Simulation summary

Q: What does hybrid DFT (HSE06) give for the Σ65 (740)[001] symmetric tilt grain boundary in diamond-cubic Si (remark: not checked against measurements)?
A: The work of separation is 2.65 J/m².

Q: What does DFT (r2SCAN) give for an In atom (neighbours O at 2.02, 2.11, 2.11, 2.18 and 2.34 Å; nearest metal Ga at 2.90 Å; 2.34 Å from the defect) at an O vacancy (charge +1; the missing O was bonded to 3 In and 1 Zn; nearest metals Zn at 1.8 Å, In at 2.0 Å, In at 2.3 Å, In at 2.5 Å and Ga at 3.6 Å) in glassy InGaZnO4 (remark: a learned potential made the glass; this form is never the stable one in HSE06)?
A: The net s spin on the atom (in its PAW sphere) is 0.009 electrons, the net p spin on the atom (in its PAW sphere) is 0.010 electrons and the net d spin on the atom (in its PAW sphere) is 0.005 electrons.

Task: estimate the transition-state theory on RPBE//r2SCAN+rVV10 result for the reaction BCl3 → BCl2* + Cl* (dissociative adsorption) on bare siloxane-terminated α-quartz SiO2(0001) (1.44 nm² supercell) (remark: r2SCAN+rVV10 missed its lab check on barriers; may be largely strain).
Answer: log10 of the rate of crossing the barrier in s⁻¹ (from the gas at 1 Torr, per free site, 100 °C) -57.7, log10 of the rate of crossing the barrier in s⁻¹ (from the gas at 1 Torr, per free site, 200 °C) -45.3, log10 of the rate of crossing the barrier in s⁻¹ (from the gas at 1 Torr, per free site, 300 °C) -37.2 and log10 of the rate of crossing the barrier in s⁻¹ (from the gas at 1 Torr, per free site, 400 °C) -31.5

Q: What does rev-vdW-DF2//r2SCAN+rVV10 give for the reaction NH3(g) → NH2* + H* (dissociative adsorption; NH2 goes to the In atom and H to the N atom) at two bonded surface atoms (bare In and bare N) on InN(10-10) surface without adsorbates (1.61 nm² surface cell) (remark: r2SCAN+rVV10 missed its lab check on barriers)?
A: The activation barrier (from the adsorbed state) is 0.76 eV, the transition-state energy (relative to the separated reactants) is -0.57 eV and the reverse barrier is 1.51 eV.

Task: estimate the transition-state theory on optB88-vdW//r2SCAN+rVV10 result for the reaction [CH3O3S]* + HfCp(NMe2)3 → NMe2* + [CH3O3S]Hf(C5H5)(NMe2)2* (HfCp(NMe2)3 = (cyclopentadienyl)tris(dimethylamido)hafnium) at a full inhibitor layer of methanesulfonic acid (bound by MeSO3H + OH* → CH3SO3* + H2O; 4.2 per nm²) on non-crystalline HfO2 with 6.7 surface OH groups per square nanometer (1.19 nm² slab cell, gas phase at 10 Pa) (remark: not checked against measurements; from a constrained structure, not a true saddle; in the adsorbed product the ligand only bridges to the surface; one patch of a glass that a learned potential made; other bonds change too; with estimated vibrations).
Answer: log10 of the reverse rate constant in s⁻¹ (250 °C) -0.8

Task: estimate the PBEsol ΔSCF on r2SCAN+rVV10 geometries result for an O atom (bonded to 2 H, and to Mo of the surface) of intact adsorbed H2O on bare Mo(110) (coverage 0.89 per nm²) (remark: not checked against measurements; at best metastable, as a reacted form is lower).
Answer: core-level O 1s binding-energy shift (relative to O bonded to 2 H in gaseous H2O, after adding the adsorbate-free surface's work function) -1.61 eV

Q: What does ωB97X-D3(BJ) give for gaseous RuI3⁻ (quintet, anion of: ruthenium triiodide)?
A: The Hirshfeld charge on the Ru atom is 0.18 e, the Hirshfeld charge on each I atom is -0.39 e, the Hirshfeld spin population on the Ru atom is 3.16 and the Hirshfeld spin population on each I atom is 0.28.

Q: What does r2SCAN + spin-orbit coupling + Boltzmann transport with a constant mean free path give for Ta2Se8I (space group #97) (cell and coordinates from the r²SCAN meta-GGA) (remark: the same calculation in r2SCAN missed its lab check; without dispersion, so weakly bound layers or chains may lie too far apart; the mean Hall coefficient's sign depends on the scattering that is assumed; may not be converged; so anisotropic that a polycrystal's value can lie far from the mean; numerically unsure, as it hardly conducts in one direction)?
A: The ordinary weak-field Hall coefficient at 295 K (negative if electron-like) (field along a) is 54.2 ×10⁻¹⁰ m³/C, the ordinary weak-field Hall coefficient at 295 K (negative if electron-like) (field along c) is 156 ×10⁻¹⁰ m³/C and the ordinary weak-field Hall coefficient at 295 K (negative if electron-like) (averaged over directions) is 88.2 ×10⁻¹⁰ m³/C.